Task: estimate the DFT-HSE06 result for LuInC3N6 (R3, rhombohedral).
Answer: theoretical energy gap 3.73 eV